Calculated properties

ωB97M-V/SMD//B3LYP-D4 predicts that Ge-Ge scission by HF₂⁻(aq) (Ge model cluster: GeH₂(GeH₃)-GeH₃) (direct mechanism with no adduct intermediate, 3 additional explicit waters, etchant concentration 1 mol/L) (remark: this method missed its lab check) has an electronic energy of the reactant complex relative to the separated reactants of -22.6 kJ/mol, an electronic energy of the transition state relative to the separated reactants (Ge-F forms, Ge-Ge breaks and H transfer) of 102.2 kJ/mol and an electronic energy of the product complex relative to the separated reactants of -16.6 kJ/mol.
ωB97M-V/SMD//B3LYP-D4 predicts that the aqueous cleavage of the Al-N bond of Al(OH)2(H2O)-NHAl(OH)2(H2O) (a cluster model of AlN) by H2PO4⁻ (3 further explicit waters, etchant at 1 mol/L, a path on which the metal first binds the new group) (remark: this method missed its lab check; includes the metal's uptake of water; the metal may hold too few waters; forms with a further bridge, which can be much lower, were left out) has an electronic energy of the reactant complex relative to the separated reactants of -93.9 kJ/mol, an electronic energy of the first transition state relative to the separated reactants (Al-O forms) of -70.5 kJ/mol, an electronic energy of the intermediate relative to the separated reactants (with the bond whole and a new group other than water on the metal) of -120.4 kJ/mol, an electronic energy of the second transition state relative to the separated reactants (Al-N breaks) of -68.7 kJ/mol and an electronic energy of the product complex relative to the separated reactants of -150.5 kJ/mol.